compound & symmetry & theory & density of states within about 0.4 eV of the Fermi level [states/eV per atom] \\
\hline
Hf3WAl8 & Cm & r²SCAN+SOC & 0.454 \\